Calculated properties

## zinc-blende ZnS(110) slab bearing two intact H₂S, one SH and one H for every three surface Zn atoms, band of the scissor of SH2 bonded to Zn (3 modes per cell) at the reacting site before the step S-H* + SiMe3(NMe2) → S-SiMe3* + HNMe2, computational cell 1.2 nm² in area
PBEsol results
remark: not checked against measurements; rough, from few k-points
IIR per cell (in-plane, x + y): 370 km/mol

## hydroxylated h-La₂O₃(0001) (10.0 OH nm⁻²), band of the symmetric La-O stretch of OH bonded to Hf and two La (mixed with the antisymmetric La-O stretch of O bonded to Hf and three La; skeletal bend at Hf bonded to two Cl and four O; one mode per cell) at the reacting site after the step O-HfCl3* + H2O → O-HfCl2(OH)* + HCl (earlier: HfCl4 binds at O-H and loses Cl as HCl), computational cell 1.2 nm² in area
PBEsol results
remark: not checked against measurements; one of several forms of this termination; the product may have lower forms; less sure, as it couples to atoms that were held
infrared band strength per cell for out-of-plane polarisation: 11 km/mol

## Q³ α-cristobalite SiO₂(101) surface (4.9 SiOH nm⁻²), band of the Si-O stretch of O bonded to Hf and Si (mixed with the Hf-O stretch of O bonded to Hf and Si; one mode per cell) at the reacting site before the step O-HfCl3* + H2 → O-HfHCl2* + HCl (earlier: HfCl4 binds at O-H and loses Cl as HCl), computational cell 1.6 nm² in area
PBEsol results
remark: not checked against measurements; rough, from few k-points
IIR per cell (in-plane, x + y): 300 km/mol

## clean (110) surface of molybdenum, band of the Si-H stretch of SiH bonded to three Mo (2 modes per cell) at the reacting site after the step Si2H6 → SiH3* + SiH3*, computational cell 1.1 nm² in area
rev-vdW-DF2 results
remark: not checked against measurements; the product may have lower forms
infrared band strength per cell for out-of-plane polarisation: 66 km/mol

## clean (111) surface of iridium, band of the symmetric Ir-Si stretch of SiH bonded to three Ir (mixed with the bend of IrH bonded to 9 Ir and Si; 2 modes per cell) at the reacting site after the step SiH2Cl* → SiH2* + Cl* (earlier: SiH2Cl2 dissociates at its bond to Cl), computational cell 1.0 nm² in area
PBEsol results
remark: not checked against measurements; one H had left the Si atom beforehand, which the equation doesn't show; the product may have lower forms
infrared band strength per cell for out-of-plane polarisation: 3.5 km/mol

## hydroxylated α-Al₂O₃(0001) surface with 15.3 bridging OH groups per nm², band of the umbrella of CH3 bonded to Si (3 modes per cell) at the reacting site before the step O-SiMe3* + ZnEt2 → O-ZnEt* + SiMe3Et (earlier: SiMe3(NMe2) binds at O-H and loses NMe2 as HNMe2), computational cell 1.4 nm² in area
r2SCAN+rVV10 results
remark: not checked against measurements
infrared band strength per cell for out-of-plane polarisation: 30 km/mol

## otherwise Cl-covered Si(001)-2×1, band of the bend of SiH bonded to two Cl and Si (the lower in wavenumber of 2 such; one mode per cell) at the reacting site after the step SiHCl3(g) → SiHCl2* + Cl* (at the two atoms of one dimer (bare Si and bare Si)), 2.4 nm² cell
PBEsol results
remark: not checked against measurements; the product may have lower forms; rough, from few k-points
IIR per cell (in-plane, x + y): 18 km/mol

## amorphous InGaZnO₄ surface carrying 6.9 × 10¹⁴ OH/cm², band of the bend of OH bonded to Ga and In (mixed with the antisymmetric deformation of SiH3 bonded to O; the higher in wavenumber of 2 such; 2 modes per cell) at the reacting site before the step O-H* + O-SiH3* → (O)2SiH2* + H2 (earlier: SiH3(NiPr2) binds at O-H and loses NiPr2 as HNiPr2), computational cell 1.2 nm² in area
r2SCAN+rVV10 results
remark: not checked against measurements; one small patch, and a learned potential made the glass
infrared band strength per cell for out-of-plane polarisation: 12 km/mol

## Ru(0001), with a quarter layer of O in hcp hollows (2×2), band of the rock of CH3 bonded to N (mixed with the antisymmetric deformation of CH3 bonded to N; the higher in wavenumber of 2 such; 4 modes per cell) at the reacting site after the step Ti(NMe2)4 → Ti(NMe2)3* + NMe2*, 1.0 nm² cell
rev-vdW-DF2 results
remark: not checked against measurements; the product may have lower forms
infrared band strength per cell for out-of-plane polarisation: 5.4 km/mol

## hydroxylated monoclinic HfO₂(1̄11) slab carrying 2.3 bridging and 2.3 terminal OH groups per square nanometer, band of the Hf-F stretch of F bonded to Hf and Mo (one mode per cell) at the reacting site after the step O-MoF5* + H2O → O-MoF4(OH)* + HF (earlier: MoF6 binds at O-H and loses F as HF), computational cell 1.3 nm² in area
r2SCAN+rVV10 results
remark: not checked against measurements; other bonds also changed, which the equation doesn't show; the product may have lower forms; less sure, as it couples to atoms that were held
infrared band strength per cell for out-of-plane polarisation: 4.3 km/mol

## bare (101̄0) surface of wurtzite ZnO, band of the Zn-O stretch of O bonded to Mo and Zn (mixed with the Zn-O stretch of O bonded to Mo and three Zn; one mode per cell) at the reacting site after the step MoO2Cl2 → MoO2Cl* + Cl*, computational cell 1.3 nm² in area
r2SCAN+rVV10 results
remark: not checked against measurements; the product may have lower forms
infrared band strength per cell for out-of-plane polarisation: 21 km/mol

## clean Si₀.₂₅Ge₀.₇₅(001) (2 × 1), band of the Si-Si stretch of SiH2 bonded to C and Si (mixed with the motion of the slab's own bonds; one mode per cell) at the reacting site after the step SiH3CH3(g) → SiH2CH3* + H* (at the two atoms of one dimer (bare Si and bare Si)), computational cell 2.5 nm² in area
r2SCAN+rVV10 results
remark: not checked against measurements; the product may have lower forms
infrared band strength per cell for out-of-plane polarisation: 0.5 km/mol

## β-Si3N4(0001) with 6.0 NH2 and 6.0 NH per nm², band of the symmetric Si-Cl stretch of Cl bonded to Si (mixed with the skeletal bend at Si bonded to C, two Cl and N; one mode per cell) at the reacting site after the step N-H* + Si(nPr)Cl3 → N-Si(nPr)Cl2* + HCl, 1.5 nm² cell
rev-vdW-DF2 results
remark: not checked against measurements; the product may have lower forms; less sure, as it couples to atoms that were held
infrared band strength per cell for out-of-plane polarisation: 9.1 km/mol

## (101̄0) face of AlN whose topmost Al atoms each carry one OH and whose topmost N atoms each carry one H, band of the O-H stretch of OH bonded to Al (one mode per cell) at the reacting site after the step O-H* + MoO2Cl2 → O-MoO2Cl* + HCl, computational cell 0.9 nm² in area
PBEsol results
remark: not checked against measurements; the product may have lower forms; rough, from few k-points
IIR per cell (in-plane, x + y): 58 km/mol

## (101̄0) face of GaN whose topmost Ga atoms each carry one NH₂ and whose topmost N atoms each carry one H, band of the Hf-N stretch of NH bonded to Ga and Hf (mixed with the Ga-N stretch of NH bonded to Ga and Hf; one mode per cell) at the reacting site after the step N-H* + HfCl4 → N-HfCl3* + HCl, computational cell 1.0 nm² in area
PBEsol results
remark: not checked against measurements; the product may have lower forms; rough, from few k-points
IIR per cell (in-plane, x + y): 91 km/mol

## clean (111) surface of rhodium, band of the Co-C stretch of C bonded to Co, O and three Rh (mixed with the symmetric Rh-C stretch of C bonded to Co, O and three Rh; the higher in wavenumber of 2 such; one mode per cell) at the reacting site after the step CoCp(CO)2 → Co(C5H5)(CO)* + CO*, computational cell 1.0 nm² in area
r2SCAN+rVV10 results
remark: not checked against measurements; the product may have lower forms
infrared band strength per cell for out-of-plane polarisation: 12 km/mol